Simulation summary

ZrSnS4 (C2/c), sheet, 1 layer by rev-vdW-DF2 => ionization energy 6.86 eV